{"compound": "In3GaTe3Se", "space_group": "Immm", "system": "+2.4% uniaxial strain along [100]", "method": "DFT-r2SCAN", "electronic density of states near the Fermi level (within about 0.2 eV) [states/eV per atom]": 0.395, "σ (uniaxial, tension positive) [GPa]": 1.490}
{"compound": "ScYOsMg", "space_group": "F-43m, No. 216", "method": "DFT-PBEsol", "electronic density of states near the Fermi level (within about 0.2 eV) [states/eV per atom]": 0.678, "⟨vF⟩ [10⁵ m/s]": 3.996}
{"compound": "TiSnTaS6", "space_group": "P3m1", "system": "+1% biaxial strain in the (0001) plane", "method": "DFT (LDA)", "electronic density of states near the Fermi level (within about 0.2 eV) [states/eV per atom]": 0.300}
{"compound": "LiPd2Zn", "space_group": "Fm-3m, No. 225", "system": "at the lattice parameters of LiPd2Sn", "method": "DFT-PBE", "electronic density of states near the Fermi level (within about 0.2 eV) [states/eV per atom]": 0.202, "⟨vF⟩ [10⁵ m/s]": 9.512, "direction-averaged Drude plasma frequency [eV]": 5.708, "ρ0λ averaged over transport directions [10⁻¹⁶ Ω m²]": 15.31}
{"compound": "TiMoRh3Co3", "space_group": "P4mm, No. 99", "method": "DFT-PBE", "electronic density of states near the Fermi level (within about 0.2 eV) [states/eV per atom]": 0.804}
{"compound": "ScTaV2Re2", "space_group": "Imm2, No. 44", "method": "DFT-PBEsol", "electronic density of states near the Fermi level (within about 0.2 eV) [states/eV per atom]": 0.457}
{"compound": "WTiS2Se2", "space_group": "P-6m2, No. 187", "method": "PBE+D3(BJ)", "electronic density of states near the Fermi level (within about 0.2 eV) [states/eV per atom]": 0.211}
{"compound": "Hf2Zr2NbN5", "space_group": "R-3m, No. 166", "method": "DFT-PBEsol", "electronic density of states near the Fermi level (within about 0.2 eV) [states/eV per atom]": 0.310}
{"compound": "InCoAu2Sn2", "space_group": "Immm, No. 71", "method": "DFT-r2SCAN", "remark": "doubtful: it relaxed to a cell whose proportions differ from the given one's by over 8%", "electronic density of states near the Fermi level (within about 0.2 eV) [states/eV per atom]": 0.443, "spin polarization around the Fermi energy [%]": -14.37, "maximum local spin moment [μ_B]": 1.633}
{"compound": "Fe2PtPd", "space_group": "P4/mmm, No. 123", "method": "DFT-PBE", "electronic density of states near the Fermi level (within about 0.2 eV) [states/eV per atom]": 0.603, "⟨vF⟩ [10⁵ m/s]": 4.325, "spin polarization around the Fermi energy [%]": -48.83, "maximum local spin moment [μ_B]": 2.903}
{"compound": "WReSe4", "space_group": "P-6m2, No. 187", "method": "DFT-r2SCAN", "electronic density of states near the Fermi level (within about 0.2 eV) [states/eV per atom]": 0.553}
{"compound": "PtNi3Ga4", "space_group": "R3, No. 146", "system": "+0.5% biaxial strain parallel to (0001)", "method": "DFT-PBE", "electronic density of states near the Fermi level (within about 0.2 eV) [states/eV per atom]": 0.329, "strain energy [meV/atom]": 0.302, "average of the two in-plane principal stresses (tension taken as positive) [GPa]": 1.023}
{"compound": "CsCl-type HfCo", "method": "MS2", "remark": "not the ground state; doubtful", "electronic density of states near the Fermi level (within about 0.2 eV) [states/eV per atom]": 0.474, "maximum local spin moment [μ_B]": 1.265}
{"compound": "Ru2N", "space_group": "R-3m, No. 166", "system": "+1.8% shear, axes [0001] and [1-100]", "method": "rSCAN", "electronic density of states near the Fermi level (within about 0.2 eV) [states/eV per atom]": 1.046, "⟨vF⟩ [10⁵ m/s]": 4.360, "strain energy [meV/atom]": 0.561, "σ_shear [GPa]": 0.878}
{"compound": "Li4Mg", "space_group": "C2/m, No. 12", "system": "-1.5% biaxial strain parallel to (001)", "method": "DFT-PBEsol", "electronic density of states near the Fermi level (within about 0.2 eV) [states/eV per atom]": 0.498, "strain energy [meV/atom]": 1.376, "average of the two in-plane principal stresses (tension taken as positive) [GPa]": -0.503}
{"compound": "MnFeAl2Sn2", "space_group": "P-4m2, No. 115", "system": "-1.2% biaxial strain parallel to (001)", "method": "DFT-PBEsol", "electronic density of states near the Fermi level (within about 0.2 eV) [states/eV per atom]": 0.693, "spin polarization around the Fermi energy [%]": -48.88, "maximum local spin moment [μ_B]": 1.977, "strain energy [meV/atom]": 3.384, "average of the two in-plane principal stresses (tension taken as positive) [GPa]": -2.852}
{"compound": "Ni3Cu3Sn2", "space_group": "Pmm2", "system": "+3% biaxial strain in the (100) plane", "method": "DFT-r2SCAN", "electronic density of states near the Fermi level (within about 0.2 eV) [states/eV per atom]": 0.514, "strain energy [meV/atom]": 14.96, "average of the two in-plane principal stresses (tension taken as positive) [GPa]": 5.827}
{"compound": "MgLa2Ge2", "space_group": "P4/mbm, No. 127", "system": "at the lattice parameters of MgY2Ge2", "method": "BLYP", "electronic density of states near the Fermi level (within about 0.2 eV) [states/eV per atom]": 0.363}
{"compound": "L12 Fe3Ni", "space_group": "Pm-3m", "method": "DFT-PBE", "electronic density of states near the Fermi level (within about 0.2 eV) [states/eV per atom]": 1.211, "spin polarization around the Fermi energy [%]": -60.10, "maximum local spin moment [μ_B]": 2.556}
{"compound": "ordered Zr0.25Ti0.75Si0.5Ge0.5", "space_group": "Pm, No. 6", "system": "+1.6% biaxial strain parallel to (010)", "method": "LAK", "electronic density of states near the Fermi level (within about 0.2 eV) [states/eV per atom]": 0.395}
{"compound": "NbSnSe2Te2", "space_group": "P2/m, No. 10", "system": "at the lattice parameters of NbPtSe2Te2", "method": "DFT (LDA)", "remark": "doubtful: it relaxed to a cell whose proportions differ from the given one's by over 8%", "electronic density of states near the Fermi level (within about 0.2 eV) [states/eV per atom]": 0.471}
{"compound": "Co2In", "space_group": "P63/mmc", "system": "at 16 GPa", "method": "PW91", "electronic density of states near the Fermi level (within about 0.2 eV) [states/eV per atom]": 1.645, "spin polarization around the Fermi energy [%]": -66.24, "maximum local spin moment [μ_B]": 1.273}
{"compound": "AuSn2Sb2", "space_group": "Aea2, No. 41", "system": "-2% biaxial strain parallel to (001)", "method": "optB88-vdW", "remark": "doubtful", "electronic density of states near the Fermi level (within about 0.2 eV) [states/eV per atom]": 0.482}
{"compound": "Ge7C", "space_group": "P-43m, No. 215", "system": "+1.5% biaxial strain parallel to (001)", "method": "AM05", "electronic density of states near the Fermi level (within about 0.2 eV) [states/eV per atom]": 0.090}